DFT results

crystal & space group & system & theory & remark & result \\
\hline
CoFe & P-6m2 & - & WC & - & mean density of states in a window of roughly ±0.4 eV centred on E$_F$ 1.820 states/eV per atom \\
Rh4CoAl5 & P4/mmm & Au substituting for Co, 1 in 4 & PBEsol & - & mean density of states in a window of roughly ±0.4 eV centred on E$_F$ 0.380 states/eV per atom; spin polarisation in the vicinity of the Fermi level 1.84 %; net spin magnetic moment per cell 1.388 μB; largest local spin magnetic moment μ$_{spin}$ 0.496 μB \\
Ti-Ru compound Ti$_3$Ru$_2$ & P4/mmm, no. 123 & - & HSEsol & - & mean density of states in a window of roughly ±0.4 eV centred on E$_F$ 0.402 states/eV per atom \\
Pt-Ni-Al compound PtNi$_5$Al$_6$ & P4/mmm, no. 123 & neutral vacancy on the Al sublattice (site 2 of 3), 48-atom cell & v2-sregTM & - & mean density of states in a window of roughly ±0.4 eV centred on E$_F$ 0.426 states/eV per atom \\
Rb$_2$PdAgF$_6$ (rubidium palladium silver fluoride) & I4/mmm, no. 139 & neutral vacancy on the Rb sublattice, 30-atom cell & r²SCAN & - & mean density of states in a window of roughly ±0.4 eV centred on E$_F$ 0.295 states/eV per atom \\
TaVGe (tantalum vanadium germanide) & Imma, no. 74 & - & PBEsol & - & mean density of states in a window of roughly ±0.4 eV centred on E$_F$ 0.748 states/eV per atom; isotropic shear modulus μ (Hill approximation) 93.13 GPa; isotropic Young's modulus in the Voigt–Reuss–Hill (VRH) scheme 242.7 GPa; isotropic Poisson ratio (VRH) 0.303; longitudinal wave speed c$_L$ in a polycrystal 5.364 km s⁻¹; polycrystalline transverse sound velocity 2.853 km s⁻¹ \\
ZrPdAs (zirconium palladium arsenide) & P31m, no. 157 & - & r²SCAN & - & mean density of states in a window of roughly ±0.4 eV centred on E$_F$ 0.576 states/eV per atom \\
Ta5Nb3N12 & Pm & - & HISS & doubtful: the cells may differ in a second way, such as a distortion that only some of them made, so their differences needn't come from the stated change & mean density of states in a window of roughly ±0.4 eV centred on E$_F$ 0.176 states/eV per atom \\
SrCo$_3$B$_2$ (strontium cobalt boride) & P6/mmm, no. 191 & - & optB86b-vdW & - & mean density of states in a window of roughly ±0.4 eV centred on E$_F$ 0.514 states/eV per atom \\
WTlOBr4 & P-1 & N substituting for O, 1 in 4 & r2SCAN+rVV10 & - & mean density of states in a window of roughly ±0.4 eV centred on E$_F$ 0.527 states/eV per atom \\
MoPt9In2 & P4/mmm & Cu substituting for Pt (site 3 of 4), 1 in 18 & OFR2 & - & mean density of states in a window of roughly ±0.4 eV centred on E$_F$ 0.592 states/eV per atom \\
Sr$_3$TiFe$_2$O$_9$ (strontium titanium iron oxide) & P-3m1, no. 164 & neutral vacancy on the Sr sublattice (site 1 of 2), 45-atom cell & PBEsol & - & mean density of states in a window of roughly ±0.4 eV centred on E$_F$ 0.282 states/eV per atom; spin polarisation in the vicinity of the Fermi level -18.43 %; net spin magnetic moment per cell 17.61 μB; largest local spin magnetic moment μ$_{spin}$ 2.255 μB \\
LaIrSiP & P4/nmm & neutral P vacancy, 32-atom cell & rSCAN & - & mean density of states in a window of roughly ±0.4 eV centred on E$_F$ 0.346 states/eV per atom \\
Zr$_3$VIn$_2$C$_2$ (zirconium vanadium indium carbide) & P3m1, no. 156 & B substitutional on C (next to 3 V and 3 Zr), 1 in 8 & PBEsol & - & mean density of states in a window of roughly ±0.4 eV centred on E$_F$ 0.452 states/eV per atom; spin polarisation in the vicinity of the Fermi level 2.40 %; net spin magnetic moment per cell 0.624 μB; largest local spin magnetic moment μ$_{spin}$ 0.193 μB \\
Ba-Pt-Ga compound Ba$_3$Pt$_3$Ga & P-1, no. 2 & La substitutional on Ba (next to 2 Ga and 6 Pt), 1 in 12 & BEEF-vdW & - & mean density of states in a window of roughly ±0.4 eV centred on E$_F$ 0.480 states/eV per atom \\
WSn$_3$S$_4$Se$_4$ & R3m, no. 160 & P substitutional on S (next to 3 Sn), 1 in 8 & r2SCAN+SOC & doubtful: the average over energy may be far from the value at the Fermi level itself, and can even change the other way & mean density of states in a window of roughly ±0.4 eV centred on E$_F$ 0.413 states/eV per atom \\